Calculated properties

compound  space group  case  theory  remark  P_min (q = +2, E_F at VBM), lowest principal value of the elastic dipole tensor P_ij (P > 0 for expansion) [eV]  median eigenvalue of P_ij for q = +2 and E_F = E_v (positive = lattice expansion) [eV]  highest principal component of the elastic dipole tensor, P_max (charge state +2, Fermi level at the valence band maximum, positive for expansion of the host) [eV]
o-HfO2  Pca2_1, orthorhombic  O-site C next to Hf-site Ti, in its lowest form at each charge  HSE06  not checked against measurements  -6.1  0.5  5.8